{"formula": "first-formed intermediate en route to Si-N bond rupture when H3PO4 attacks Si(NHSiH3)2(NH2)-NHSiH3 (a cluster representing silicon nitride) in water", "case": "3 further explicit waters, etchant at 1 mol/L, associative path; at this point: adduct", "xc": "B3LYP-D4/C-PCM", "distance between the central Si and the leaving N [Å]": 1.782, "Si–O bond distance (new bond) [Å]": 1.830, "angle between the newly formed bond and the leaving-group bond [degrees]": 94}
{"formula": "MgO in the rock-salt structure with Be occupying 2 of the 16 Mg sites in the cell", "case": "one quasi-random cell, (001) film clamped to the lattice of TiN, space group P1, pseudocubic axes a ≤ b", "xc": "r2SCAN+rVV10", "remark": "this method missed its lab check; r2SCAN+rVV10 missed a lab check of how strain shifts anatase's soft mode", "a-axis soft-mode frequency [1/cm]": 418, "polar soft-mode frequency ωSM along b [1/cm]": 385, "soft-mode frequency ωs in the c direction [1/cm]": 470, "proportion of the ionic dielectric response along a arising from the soft phonon": 0.11, "b-axis soft-mode contribution normalized to the b-axis ionic dielectric constant": 0.27, "soft-mode fraction of the ionic dielectric constant along c": 0.13}
{"formula": "amorphous Si2N2O", "case": "reaction Si-O + H2O → Si-OH + H-O of one molecule with one Si-O bond, at one 1.63 Å bond picked for a low transition state, with the attacked Si bonded to 3 O and 1 N, and the leaving O to 2 Si at an angle of 120° to the bond", "xc": "r2SCAN+rVV10", "remark": "not checked against measurements; a learned potential made the glass", "pre-reactive complex energy relative to the separated reactants (free molecule and empty glass) [eV]": -0.69}
{"formula": "[Hf(H3SiO4)2(OH)2(H2O)2] species in an aqueous medium", "case": "octahedral, singlet, ligand bound by 2 O, protonated at O ×6; ligand, in any protonation state: silicate", "xc": "B3LYP-D4/C-PCM with no outer waters", "harmonic wavenumber of the highest-frequency mode [1/cm]": 3861}
{"formula": "InBr3(C2H4) → InBr2(C2H4) + Br (gas phase)", "xc": "B2GP-PLYP-D3(BJ)//ωB97X-D3(BJ)", "remark": "not checked against measurements", "bond dissociation energy at 0 K [eV]": 3.29}
{"formula": "4H-SiC", "sg": "#186", "case": "interstitial N atom, 4H polytype, charge +1, on the C site with 4 Si at 1.88 to 1.90 Å, atom: Si with 1 N at 1.77 Å and 3 C at 1.83 to 1.89 Å, 1.8 Å from the defect", "xc": "HSE06 ΔSCF on r2SCAN geometries", "remark": "such values missed their lab check; the frozen core may make Si's shifts 10 to 20% too large", "Si 2p binding energy shift with respect to the corresponding site in the pristine bulk [eV]": 0.95, "ΔEB(Si 2p) relative to the perfect-crystal Si site average [eV]": 0.93}
{"formula": "amorphous InGaZnO4 cooled from the melt at 270 K/ps", "case": "O atom (bonded to 1 In, 1 Ga and 2 Zn; to 1 In, 1 Ga and 1 Zn without the defect; 3.99 Å from the defect) at interstitial H (charge +1; as a hydroxyl; nearest metals Zn at 2.3 Å, Zn at 2.4 Å, Ga at 2.5 Å, Ga at 2.8 Å and In at 3.2 Å)", "xc": "HSE06 on r2SCAN geometries", "remark": "such values missed their lab check; a learned potential made the glass", "NQCC C_Q for ¹⁷O [MHz]": 3.93}
{"formula": "amorphous indium gallium zinc oxide with an atomic ratio of In:Ga:Zn = 2:1:3", "case": "O atom (bonded to 1 In and 3 Zn at 1.91 to 2.20 Å), defect-free, quenched sample 2", "xc": "LAK on r2SCAN geometries", "remark": "such values missed their lab check; a learned potential made the glass", "NQCC C_Q for ¹⁷O [MHz]": 3.09}